First-principles data

Formula & Symmetry & Functional & Valence-band separation Ev1 − Ev2 [eV] \\
\hline
KTl2YBr6 & #146 & r2SCAN+rVV10 & 0.08 \\